Simulation summary

At the PET-MAD-S 1.6 (machine-learned potential) level, Sc₅Nb₂O₁₂ [#12] (-0.5% (100) biaxial strain) (remark: without LO-TO splitting) shows a top zone-centre optical mode of 782 cm⁻¹.
According to PET-OMat-S (machine-learned potential), rock-salt PbSe (+1.8% shear, axes [001] and [110]) has an elastic strain energy of 0.387 meV per atom and a shear stress component of 0.230 GPa.